First-principles data

CsPbCl2F (#123) was studied in r2SCAN meta-GGA, where its volume equals 32 Å³/atom.
Ca3Al2Ge4O14 (#150) was studied in r2SCAN meta-GGA, where its volume equals 12 Å³/atom.
Within r2SCAN+D4, LaBiO2Br2 (#11) is found to have a volume of 22 Å³/atom.
Within r2SCAN+rVV10, Ca2GaSeBr5 (P3m1) is found to have a volume of 30 Å³/atom.
PbNbS2 (P-6m2) was studied in r2SCAN meta-GGA, where its volume equals 21 Å³/atom.
Within r2SCAN meta-GGA, Th2OsGe2 (C2/m) is found to have a volume of 23 Å³/atom.
Within r2SCAN+rVV10, Rb2Te7 (#83) is found to have a volume of 42 Å³/atom.
NaNbNF3 (#36) was studied in r2SCAN+rVV10, where its volume equals 13 Å³/atom.